DFT results

Task: estimate the HSEsol result for GaAl3Sb4 (space group P-43m).
Answer: ε_∞ 10.81, min. optical phonon freq. (Γ point) 63 1/cm and highest Γ-point phonon frequency including LO–TO splitting 347 1/cm

Task: estimate the PBEsol result for orthorhombic Y₄AsTe₃ (space group Cmmm, No. 65).
Answer: cell volume per atom 27.1 A^3/atom

Task: estimate the r2SCAN result for a tetragonal HfIrAl₅(113) slab (space group P4/mmm, No. 123).
Answer: vacuum work function 4.36 eV

Task: estimate the strained cells' levels (r2SCAN, without spin-orbit coupling) result for Zn4SeS3 (space group R3m).
Answer: hole deformation potential Ξ_h 3.1 eV

Task: estimate the linear response in r2SCAN result for hexagonal InTi₄N₃ (space group P6₃/mmc, No. 194).
Answer: electron-phonon mass enhancement parameter λ 0.18

Q: What does DD-RSH-CAM with spin-orbit coupling give for MoSi2-type OsAl₂?
A: The computed lowest direct band-to-band transition energy minus band gap in DD-RSH-CAM is 0.99 eV.

Task: estimate the r2SCAN+rVV10, Reuss's bound at 300 K result for monoclinic Cu₂CdSnTe₂S₂ (space group C2, No. 5).
Answer: bulk modulus (Reuss bound) at 300 K calculated with r²SCAN 59.6 GPa

Task: estimate the r2SCAN+U result for Cu2Ge3O8 (space group C2/m).
Answer: computed electronic band gap 2.06 eV

Q: What does r2SCAN+rVV10 give for orthorhombic Bi₂In₃S₇ (space group Cmc2₁, No. 36)?
A: The cell volume per atom is 24.5 A^3/atom.

Task: estimate the r2SCAN, static, by perturbation theory result for orthorhombic Na₃BeAlSi₂O₈ (space group P2₁2₁2, No. 18).
Answer: maximum static SHG coefficient for parallel polarizations 0.15 pm/V and powder average of the second-order non-linear coefficient d at zero frequency 0.107 pm/V

Task: estimate the r2SCAN+rVV10 result for orthorhombic aluminum tetraoxycarbide (Al₄CO₄) (space group Cmc2₁, No. 36).
Answer: shear modulus 72 GPa and modulus of elasticity in tension 185 GPa

Q: What does r2SCAN give for tetragonal CrFe₁₁Si₄ (space group P4mm, No. 99)?
A: The cell volume per atom is 11.2 A^3/atom.

Task: estimate the r2SCAN result for rhombohedral Ga₃O₃(AsO₄) (space group R3m, No. 160).
Answer: ΔE_f -1.83 eV/atom

Q: What does r2SCAN give for trigonal MgZn₄O₅ (space group P3m1, No. 156)?
A: The Debye velocity v_D is 3.28 km/s, the maximum speed of sound in any direction is 6.38 km/s, the minimum acoustic velocity v_min over all propagation directions is 2.82 km/s, the acoustic impedance Z (polycrystal) is 32.3 MRayl and the Cahill minimum thermal conductivity κ_min at 300 K is 1.09 W m⁻¹ K⁻¹.

Q: What does r2SCAN give for a monoclinic Mg₂Ge₂As₃P(101) slab (space group C2, No. 5)?
A: The specific surface energy is 0.73 J m⁻².

Task: estimate the Boltzmann equation in r2SCAN+rVV10, with As's mass set to 31 result for monoclinic Mg₂Sn₂AsP₃ (space group C2, No. 5) (temperature: 300, mass of: As, mass: 31.0).
Answer: directionally averaged κ_L at 300 K from the r2SCAN phonon BTE with one element's mass altered 16.18 W m⁻¹ K⁻¹, largest principal value of the r2SCAN BTE lattice thermal conductivity tensor at 300 K with the mass of one element artificially altered 18.21 W m⁻¹ K⁻¹, lowest directional κ_L at 300 K (r2SCAN, phonon BTE, mass of one element altered) 14.96 W m⁻¹ K⁻¹, ratio of maximum to minimum directional lattice thermal conductivity at 300 K from the Boltzmann transport equation with r2SCAN and an altered atomic mass for one element 1.22, direction-averaged κ_L at 300 K without isotope scattering (r2SCAN phonon BTE, modified atomic mass for one element) 16.95 W m⁻¹ K⁻¹ and r²SCAN BTE mode-averaged phonon linewidth normalized by frequency at 300 K with mass substitution on one element 0.82 %